DFT results

crystal & symmetry & case & functional & result \\
\hline
ordered CdS$_{0.5}$Se$_{0.5}$ & P$\bar{4}$m2 & sheared by +3.6% between the [100] and [001] axes & MACE-MPA-0 (machine-learned potential) & lowest zone-centre optic mode frequency (negative when imaginary) 43.21 1/cm \\
SiHfCN & P4/mmm & - & MACE-MPA-0 (machine-learned potential) & lowest zone-centre optic mode frequency (negative when imaginary) -378.9 1/cm \\
InSbOF$_5$ & C2/m & - & SevenNet-0 (machine-learned potential) & lowest zone-centre optic mode frequency (negative when imaginary) 29.14 1/cm \\
NbScSr$_2$O$_6$ & Pmm2 & - & PBEsol & lowest zone-centre optic mode frequency (negative when imaginary) -110.0 1/cm; relative permittivity ε$_r$ (electronic contribution, averaged over directions) 4.981; polarization-averaged long-wavelength refractive index 2.232 \\
Al$_3$AsSb$_2$ & Imm2 & - & revPBE+D3(BJ) & lowest zone-centre optic mode frequency (negative when imaginary) 60.44 1/cm \\
cubic HfO2 & Fm-3m & - & PBE & lowest zone-centre optic mode frequency (negative when imaginary) 225.5 1/cm \\
CoP$_6$Te$_2$ & P$\bar{6}$2m & - & LDA & lowest zone-centre optic mode frequency (negative when imaginary) -225.0 1/cm \\
TaW2 & Fmmm & +1.5% biaxial strain in the (001) plane & EAM (force field) & lowest zone-centre optic mode frequency (negative when imaginary) 87.96 1/cm \\
BiAgLaSb & P4/nmm & - & MACE-MPA-0 (machine-learned potential) & lowest zone-centre optic mode frequency (negative when imaginary) 40.84 1/cm \\
InB$_2$AlP$_4$ & Amm2 & +2% [001] uniaxial strain & PET-MAD-S 1.6+D3(BJ) (machine-learned potential) & lowest zone-centre optic mode frequency (negative when imaginary) 68.37 1/cm \\
CaY$_2$Se$_4$ & Fd$\bar{3}$m & - & PBE & lowest zone-centre optic mode frequency (negative when imaginary) 46.21 1/cm \\
AlGa$_2$As$_3$ & Imm2 & +0.8% [010] uniaxial strain & PBEsol & lowest zone-centre optic mode frequency (negative when imaginary) 74.61 1/cm \\